Calculated properties

crystal	space group	theory	result
orthorhombic Cu6GaAl	Pmm2, #25	DFT (r2SCAN)	quadrupole coupling size (Al) 0.383 MHz; highest NQR line (Al) 0.104 MHz
RbCaMn2Br8	P-3	r2SCAN+U+rVV10	quadrupole coupling size (Ca) 0.587 MHz; highest NQR line (Ca) 0.126 MHz; field gradient Vzz (Mn) -0.25 ×10²¹ V/m²; field gradient's asymmetry (Mn) 0.00; quadrupole coupling size (Mn) 1.97 MHz; highest NQR line (Mn) 0.591 MHz
orthorhombic CaLaNiRh	Amm2, #38	DFT (r2SCAN)	quadrupole coupling size (La) 12.3 MHz; highest NQR line (La) 2.59 MHz; field gradient Vzz (Ni) -3.14 ×10²¹ V/m²; field gradient's asymmetry (Ni) 0.43; quadrupole coupling size (Ni) 12.3 MHz; highest NQR line (Ni) 6.34 MHz
monoclinic NH4Ni(HCO2)Cl2	C2/c, #15	r2SCAN+U+rVV10	quadrupole coupling size (O) 6.72 MHz; highest NQR line (O) 1.84 MHz; field gradient Vzz (Cl) -7.03 ×10²¹ V/m²; field gradient's asymmetry (Cl) 0.21; quadrupole coupling size (Cl) 13.9 MHz; highest NQR line (Cl) 6.99 MHz
trigonal BiNiIO6	P-31c, #163	DFT (r2SCAN)	quadrupole coupling size (Ni) 1.76 MHz; highest NQR line (Ni) 0.878 MHz; field gradient Vzz (I) 2.23 ×10²¹ V/m²; field gradient's asymmetry (I) 0.00; quadrupole coupling size (I) 37.0 MHz; highest NQR line (I) 11.1 MHz
hexagonal Zr3NiPdAuZn3	P-6, #174	DFT (r2SCAN)	quadrupole coupling size (Ni) 22.7 MHz; highest NQR line (Ni) 11.3 MHz; field gradient Vzz (Pd) 15.1 ×10²¹ V/m²; field gradient's asymmetry (Pd) 0.00; quadrupole coupling size (Pd) 241 MHz; highest NQR line (Pd) 72.3 MHz
cubic Sr3Ir4Zn4	I-43m, #217	DFT (r2SCAN)	quadrupole coupling size (Zn) 27.5 MHz; highest NQR line (Zn) 8.26 MHz
rhombohedral K2Hf(IO3)6	R-3, #148	DFT (r2SCAN)	quadrupole coupling size (Hf) 242 MHz; highest NQR line (Hf) 51.9 MHz; field gradient Vzz (I) -58.2 ×10²¹ V/m²; field gradient's asymmetry (I) 0.39; quadrupole coupling size (I) 969 MHz; highest NQR line (I) 282 MHz
tetragonal Ag2ScGaSe4	I-4, #82	r2SCAN+rVV10	quadrupole coupling size (Ga) 1.26 MHz; highest NQR line (Ga) 0.630 MHz; field gradient Vzz (Se) 16.6 ×10²¹ V/m²; field gradient's asymmetry (Se) 0.40
tetragonal MgMnInO4	P4122, #91	r2SCAN+U	quadrupole coupling size (Mn) 30.8 MHz; highest NQR line (Mn) 9.10 MHz; field gradient Vzz (In) -1.95 ×10²¹ V/m²; field gradient's asymmetry (In) 0.12; quadrupole coupling size (In) 36.5 MHz; highest NQR line (In) 6.07 MHz
cubic Mg3Mn2Ga	Fd-3m, #227	DFT (r2SCAN)	quadrupole coupling size (Mn) 27.3 MHz; highest NQR line (Mn) 8.11 MHz; field gradient Vzz (Ga) -10.3 ×10²¹ V/m²; field gradient's asymmetry (Ga) 0.08; quadrupole coupling size (Ga) 42.4 MHz; highest NQR line (Ga) 21.2 MHz
monoclinic CaIn6Bi2	C2/m, #12	r2SCAN+rVV10	quadrupole coupling size (Bi) 365 MHz; highest NQR line (Bi) 59.8 MHz